* the reaction cyclo[C(C(C)(CH2))CCHC(CH3)(O)CHCH]* + O* → cyclo[C(C(C)(CH2))CCC(CH3)(O)CHCH]* + OH* on Ru(10-11): harmonic transition-state theory on optB88-vdW//rev-vdW-DF2 (remark: the same calculation in rev-vdW-DF2 missed its lab check on barriers; the barrier may be too low, as DFT didn't follow the whole path) log10 of the forward rate constant in s⁻¹ (200 °C, per site at unit coverages) -2.3, log10 of the forward rate constant in s⁻¹ (300 °C, per site at unit coverages) 0.5, log10 of the forward rate constant in s⁻¹ (400 °C, per site at unit coverages) 2.4, log10 of the backward rate constant in s⁻¹ (300 °C, per site at unit coverages) 4.3
* the reaction SiHF2* → SiF2* + H* on Ni/Si-terminated NiSi(010) (axes b < a < c): harmonic transition-state theory on optB88-vdW//rev-vdW-DF2 (remark: the same calculation in rev-vdW-DF2 missed its lab check on barriers) log10 of the forward rate constant in s⁻¹ (200 °C) 10.8, log10 of the forward rate constant in s⁻¹ (300 °C) 11.3, log10 of the forward rate constant in s⁻¹ (400 °C) 11.6, log10 of the backward rate constant in s⁻¹ (300 °C, per site at unit coverages) 7.4
* the reaction cyclo[CH(O)CHCHCHCH]* + O* → cyclo[CCH(O)CHCHCH]* + OH* on Rh(211): harmonic transition-state theory on RPBE//rev-vdW-DF2 log10 of the forward rate constant in s⁻¹ (200 °C, per site at unit coverages) -6.5, log10 of the forward rate constant in s⁻¹ (300 °C, per site at unit coverages) -3.1, log10 of the forward rate constant in s⁻¹ (400 °C, per site at unit coverages) -0.7, log10 of the backward rate constant in s⁻¹ (300 °C, per site at unit coverages) 1.0
* reaction Mo((CH3)3CN)2N* → Mo((CH3)3CN)2* + N* on Mo/N-terminated β-Mo2N(001): harmonic transition-state theory on r2SCAN+rVV10//rev-vdW-DF2 (remark: the same calculation in rev-vdW-DF2 missed its lab check on barriers; the program warned about an electronic state) log10 of the forward rate constant in s⁻¹ (200 °C) 5.1, log10 of the forward rate constant in s⁻¹ (300 °C) 6.6, log10 of the forward rate constant in s⁻¹ (400 °C) 7.7, log10 of the backward rate constant in s⁻¹ (300 °C, per site at unit coverages) 1.2
* step in which adsorbed MoO₂Br₂ and adsorbed SiI₃ react to give adsorbed MoO₂Br and adsorbed SiBrI₃ on Si-terminated tetragonal MoSi₂(112): harmonic transition-state theory on r2SCAN+rVV10//rev-vdW-DF2 (remark: the same calculation in rev-vdW-DF2 missed its lab check on barriers; further bonds break past the saddle) log10 of the forward rate constant in s⁻¹ (200 °C, per site at unit coverages) 6.3, log10 of the forward rate constant in s⁻¹ (300 °C, per site at unit coverages) 7.4, log10 of the forward rate constant in s⁻¹ (400 °C, per site at unit coverages) 8.1
* MoO₂Br₂* dissociation to MoOBr₂* + O* on O/Mo(110) with an initial coverage of 6.2 O atoms/nm², 1.12 nm² cell: harmonic transition-state theory on r2SCAN+rVV10//rev-vdW-DF2 (remark: the same calculation in rev-vdW-DF2 missed its lab check on clean surfaces' barriers; the layer rearranges into a higher form than its reference, and a lower one may exist; it may split as it lands; may be too fast, as any rise to the separated fragments isn't counted) log10 of the forward rate constant in s⁻¹ (200 °C) 6.4, log10 of the forward rate constant in s⁻¹ (300 °C) 7.5, log10 of the forward rate constant in s⁻¹ (400 °C) 8.3
* AlH(CH₃)₂F* + TiF₃* -> Ti(CH₃)F₃* + AlH(CH₃)F* on γ-TiAl(110) with Al termination: harmonic transition-state theory on rev-vdW-DF2 (remark: this method missed its lab check on barriers; the barrier may be too low, as DFT didn't follow the whole path) log10 of the forward rate constant in s⁻¹ (200 °C, per site at unit coverages) 6.9, log10 of the forward rate constant in s⁻¹ (300 °C, per site at unit coverages) 7.5, log10 of the forward rate constant in s⁻¹ (400 °C, per site at unit coverages) 8.0, log10 of the backward rate constant in s⁻¹ (300 °C, per site at unit coverages) 2.4
* O-transfer step from adsorbed CF₂O to the Ir(111) surface, CF₂O* → CF₂* + O*: harmonic transition-state theory on r2SCAN+rVV10//rev-vdW-DF2 (remark: the same calculation in rev-vdW-DF2 missed its lab check on barriers) log10 of the forward rate constant in s⁻¹ (200 °C) 4.3, log10 of the forward rate constant in s⁻¹ (300 °C) 5.9, log10 of the forward rate constant in s⁻¹ (400 °C) 7.0, log10 of the backward rate constant in s⁻¹ (300 °C, per site at unit coverages) 5.7, log10 of the reaction probability per collision from the gas (300 °C) -5.1
* the reaction RuCl2(CO)2* → RuCl2(CO)* + CO* on Ru/Si-terminated CsCl-type RuSi(110): harmonic transition-state theory on RPBE//rev-vdW-DF2 (remark: further bonds break past the saddle) log10 of the forward rate constant in s⁻¹ (200 °C) 6.2, log10 of the forward rate constant in s⁻¹ (300 °C) 7.4, log10 of the forward rate constant in s⁻¹ (400 °C) 8.3, log10 of the backward rate constant in s⁻¹ (300 °C, per site at unit coverages) 4.0
* CCCHCHCHCHCHO + O → CCCHCHCHCHCO + OH reaction with all species adsorbed on Cu(111): harmonic transition-state theory on RPBE//rev-vdW-DF2 log10 of the forward rate constant in s⁻¹ (200 °C, per site at unit coverages) 1.9, log10 of the forward rate constant in s⁻¹ (300 °C, per site at unit coverages) 3.9, log10 of the forward rate constant in s⁻¹ (400 °C, per site at unit coverages) 5.4, log10 of the backward rate constant in s⁻¹ (300 °C, per site at unit coverages) -2.5
* surface reaction CH₃CC_ads → CH₂CC_ads + H_ads on Al₃Sc(111), Al/Sc termination: harmonic transition-state theory on optB88-vdW//rev-vdW-DF2 (remark: the same calculation in rev-vdW-DF2 missed its lab check on barriers) log10 of the forward rate constant in s⁻¹ (200 °C) 4.1, log10 of the forward rate constant in s⁻¹ (300 °C) 5.8, log10 of the forward rate constant in s⁻¹ (400 °C) 6.9, log10 of the backward rate constant in s⁻¹ (300 °C, per site at unit coverages) 7.3
* Al–CH₃CH(CH₂)CH₃ bond cleavage in Al(CH₃CH(CH₂)CH₃)(Cp)* to give Al(Cp)* and CH₃CH(CH₂)CH₃* on the Al/Ni-terminated (110) surface of NiAl: harmonic transition-state theory on RPBE//rev-vdW-DF2 log10 of the forward rate constant in s⁻¹ (200 °C) 7.4, log10 of the forward rate constant in s⁻¹ (300 °C) 8.2, log10 of the forward rate constant in s⁻¹ (400 °C) 8.8, log10 of the backward rate constant in s⁻¹ (300 °C, per site at unit coverages) 6.4
* the reaction AlH(CH3)2Br* + TaBr4* → Ta(CH3)Br4* + AlH(CH3)Br* on Al-terminated Al3Ta(110): harmonic transition-state theory on r2SCAN+rVV10//rev-vdW-DF2 (remark: the same calculation in rev-vdW-DF2 missed its lab check on barriers; a lower path, on which other bonds change too, may exist; only an estimate, as no saddle converged) log10 of the forward rate constant in s⁻¹ (200 °C, per site at unit coverages) -9.9, log10 of the forward rate constant in s⁻¹ (300 °C, per site at unit coverages) -6.2, log10 of the forward rate constant in s⁻¹ (400 °C, per site at unit coverages) -3.6, log10 of the backward rate constant in s⁻¹ (300 °C, per site at unit coverages) -2.7
* Si₃H₈(ads) → SiH₃SiH₂SiH₂(ads) + H(ads) on TiSi₂(111) (C54 phase, Si termination, Cl precoverage 10.3 nm⁻²), 1.36 nm² cell: harmonic transition-state theory on optB88-vdW//rev-vdW-DF2 (remark: the same calculation in rev-vdW-DF2 missed its lab check on clean surfaces' barriers; the surface itself rearranges; the layer rearranges into a lower form than its reference; an adsorbed state may be short-lived; it may split as it lands; the layer has a lower arrangement that the search missed; counts from the reactant's rearranged layer; the top may be too high, as its layer is in a higher form than the reactant's; may include a further rebuilding of the surface) log10 of the forward rate constant in s⁻¹ (200 °C) -10.5, log10 of the forward rate constant in s⁻¹ (300 °C) -6.6, log10 of the forward rate constant in s⁻¹ (400 °C) -3.8
* BF(a) + H(a) → HF(a) + B(a) on W(110): harmonic transition-state theory on r2SCAN+rVV10//rev-vdW-DF2 (remark: the same calculation in rev-vdW-DF2 missed its lab check on barriers; only an estimate, as no saddle converged) log10 of the forward rate constant in s⁻¹ (200 °C, per site at unit coverages) -14.3, log10 of the forward rate constant in s⁻¹ (300 °C, per site at unit coverages) -9.4, log10 of the forward rate constant in s⁻¹ (400 °C, per site at unit coverages) -5.9, log10 of the backward rate constant in s⁻¹ (300 °C, per site at unit coverages) 8.3
* elementary step SiF₂N(CH₃)₂* + * → N(CH₃)₂* + SiF₂* on Si-terminated NbSi₂(10-12): harmonic transition-state theory on r2SCAN+rVV10//rev-vdW-DF2 (remark: the same calculation in rev-vdW-DF2 missed its lab check on barriers) log10 of the forward rate constant in s⁻¹ (200 °C) 2.4, log10 of the forward rate constant in s⁻¹ (300 °C) 4.4, log10 of the forward rate constant in s⁻¹ (400 °C) 5.8, log10 of the backward rate constant in s⁻¹ (300 °C, per site at unit coverages) 7.5
* the reaction HN(CH3)2* → N(CH3)2* + H* on Si-terminated CoSi2(111): harmonic transition-state theory on optB88-vdW//rev-vdW-DF2 (remark: the same calculation in rev-vdW-DF2 missed its lab check on barriers) log10 of the forward rate constant in s⁻¹ (200 °C) 5.7, log10 of the forward rate constant in s⁻¹ (300 °C) 7.1, log10 of the forward rate constant in s⁻¹ (400 °C) 8.1, log10 of the backward rate constant in s⁻¹ (300 °C, per site at unit coverages) 6.7, log10 of the reaction probability per collision from the gas (300 °C) -0.2
* the reaction SiH3F* → SiH3* + F* on Si-terminated PtSi(011) (axes b < a < c): harmonic transition-state theory on optB88-vdW//rev-vdW-DF2 (remark: the same calculation in rev-vdW-DF2 missed its lab check on barriers) log10 of the forward rate constant in s⁻¹ (200 °C) 5.1, log10 of the forward rate constant in s⁻¹ (300 °C) 6.2, log10 of the forward rate constant in s⁻¹ (400 °C) 7.0, log10 of the backward rate constant in s⁻¹ (300 °C, per site at unit coverages) -4.3, log10 of the reaction probability per collision from the gas (300 °C) -6.0
* surface decomposition of SiHF₃* to SiF₃* + H* on the Si termination of Mo₃Si(110): harmonic transition-state theory on optB88-vdW//rev-vdW-DF2 (remark: the same calculation in rev-vdW-DF2 missed its lab check on barriers) log10 of the forward rate constant in s⁻¹ (200 °C) 13.0, log10 of the forward rate constant in s⁻¹ (300 °C) 13.1, log10 of the forward rate constant in s⁻¹ (400 °C) 13.1, log10 of the backward rate constant in s⁻¹ (300 °C, per site at unit coverages) 12.4, log10 of the reaction probability per collision from the gas (300 °C) 0.0
* dissociation of SiCl₃N(C(CH₃)(NCH₃))(CH₃)* into SiCl₂N(C(CH₃)(NCH₃))(CH₃)* and Cl* on the Si-terminated (011) surface of MnP-type RhSi (axes b < a < c): harmonic transition-state theory on optB88-vdW//rev-vdW-DF2 (remark: the same calculation in rev-vdW-DF2 missed its lab check on barriers; a lower, chelated state may have been missed; the saddle is mainly another motion than the bond's breaking) log10 of the forward rate constant in s⁻¹ (200 °C) 8.0, log10 of the forward rate constant in s⁻¹ (300 °C) 8.7, log10 of the forward rate constant in s⁻¹ (400 °C) 9.3
* CH₃C(CH)CH(ads) → CH₃CCH(ads) + CH(ads) on mixed-terminated (Al/Ir) IrAl(110): harmonic transition-state theory on optB88-vdW//rev-vdW-DF2 (remark: the same calculation in rev-vdW-DF2 missed its lab check on barriers) log10 of the forward rate constant in s⁻¹ (200 °C) -2.0, log10 of the forward rate constant in s⁻¹ (300 °C) 0.4, log10 of the forward rate constant in s⁻¹ (400 °C) 2.1, log10 of the backward rate constant in s⁻¹ (300 °C, per site at unit coverages) 1.9
* the reaction SiCl2N(C(CH3)(NCH(CH3)2))(CH(CH3)2)* → iPr-amd* + SiCl2* on Si-terminated NiSi2(111), iPr-amd: N,N'-diisopropylacetamidinate: harmonic transition-state theory on RPBE//rev-vdW-DF2 log10 of the forward rate constant in s⁻¹ (200 °C) 3.1, log10 of the forward rate constant in s⁻¹ (300 °C) 4.8, log10 of the forward rate constant in s⁻¹ (400 °C) 6.0, log10 of the backward rate constant in s⁻¹ (300 °C, per site at unit coverages) 1.3
* surface decomposition of CH₃C* to CH₂C* + H* on the Al termination of Al₃Ti(110): harmonic transition-state theory on RPBE//rev-vdW-DF2 log10 of the forward rate constant in s⁻¹ (200 °C) 4.9, log10 of the forward rate constant in s⁻¹ (300 °C) 6.2, log10 of the forward rate constant in s⁻¹ (400 °C) 7.2, log10 of the backward rate constant in s⁻¹ (300 °C, per site at unit coverages) 9.4
* dissociation of adsorbed SiH₂I₂ into adsorbed SiH₂I and an adsorbed I atom on Ni-terminated δ-Ni₂Si(100) (axes b < a < c): harmonic transition-state theory on rev-vdW-DF2 (remark: this method missed its lab check on barriers; an adsorbate has partly split; it probably has a faster way to split) log10 of the forward rate constant in s⁻¹ (200 °C) 9.2, log10 of the forward rate constant in s⁻¹ (300 °C) 9.8, log10 of the forward rate constant in s⁻¹ (400 °C) 10.2